| compound | space group | method | remark | bulk over shear modulus | longitudinal sound speed [km/s] | transverse sound speed [km/s] | mean sound speed [km/s] | Debye temperature [K] | minimum lattice thermal conductivity [W/(m K)] |
|---|---|---|---|---|---|---|---|---|---|
| rhombohedral Ga₃O₃(PO₄) | R3m, No. 160 | DFT (r2SCAN) | - | 2.57 | 7.40 | 3.75 | 4.20 | 562 | 1.7 |
| tetragonal TiNiPdZn | I4̄m2, No. 119 | DFT (r2SCAN) | metallic, and in good metals electrons carry most of the heat | 3.06 | 5.40 | 2.58 | 2.90 | 363 | 1.0 |
| orthorhombic MgPdGa₂ | Cmcm, No. 63 | DFT (r2SCAN) | metallic, and in good metals electrons carry most of the heat | 3.32 | 4.45 | 2.06 | 2.32 | 270 | 0.72 |
| orthorhombic K₂NiMo₂O₈ | Cmce, No. 64 | r2SCAN+U | - | 2.13 | 4.46 | 2.40 | 2.68 | 311 | 0.78 |
| rhombohedral Pb₉(ClO₄)₂F₁₆ | R3̄, No. 148 | r2SCAN+rVV10 | - | 2.93 | 3.16 | 1.53 | 1.72 | 202 | 0.54 |
| orthorhombic CaYIr₂Ga | Imm2, No. 44 | DFT (r2SCAN) | metallic, and in good metals electrons carry most of the heat | 2.62 | 4.28 | 2.15 | 2.41 | 264 | 0.64 |
| hexagonal Ba₂NiCuSb₂ | P6̄m2, No. 187 | r2SCAN+rVV10 | metallic, and in good metals electrons carry most of the heat | 1.90 | 3.86 | 2.15 | 2.39 | 234 | 0.49 |
| monoclinic Sr₂P₃ | P2₁/c, No. 14 | r2SCAN+rVV10 | - | 1.62 | 4.86 | 2.83 | 3.14 | 322 | 0.69 |